AuRh2Se4 (Fd-3m)
functional: r²SCAN
states at the Fermi level per eV per atom of its element (Au 5d): 0.41
states at the Fermi level per eV per atom of its element (Rh 4d): 0.57
states at the Fermi level per eV per atom of its element (Se 4p): 0.66

ordered MnFe2Ge0.25Si0.75 (R-3m)
functional: r²SCAN
states at the Fermi level per eV per atom of its element (Mn 3d): 0.46
states at the Fermi level per eV per atom of its element (Fe 3d): 0.77
states at the Fermi level per eV per atom of its element (Ge 4s): 0.009
states at the Fermi level per eV per atom of its element (Ge 4p): 0.087
states at the Fermi level per eV per atom of its element (Si 3p): 0.089